DFT results

crystal	system	theory	remark	core-level Al 2p3/2 binding-energy shift (relative to the substrate's own line) [eV]	initial-state part of the Al 2p3/2 shift (relative to the substrate's own line) [eV]	final-state (screening) part of the Al 2p3/2 shift (relative to the substrate's own line) [eV]
bare AlN(10-10)	surface Al atom (bonded to 3 N, and to Cl of the adsorbate; level with the adsorbate-free surface's top heavy atom; one of 2 alike) beside reacted Si2Cl6 (split into Cl4Si2 (on Al and N) and 2 × Cl (on Al)), coverage 1.08 per nm²	r2SCAN ΔSCF on r2SCAN+rVV10 geometries	its lab check passed, but had no case like this; other products may be lower	1.73	1.69	0.04